Computed values

DyPtBi [F-43m] by GGA-PBEsol → bulk modulus 89 GPa
orthorhombic AlInPSb [Pmm2], (001) in-plane biaxial strain of -1% by PET-OMat-S (machine-learned potential) → volume 28 Å³/atom